DFT results

Calculations on SnSiCo₆Ge₄ in No. 191 with PBEsol+DMFT yield a largest long-lived d-shell local moment in the paramagnetic state of 0.093 μ_B, a largest instantaneous d-electron local moment of 1.377 μ_B and an effective mass enhancement of 1.263.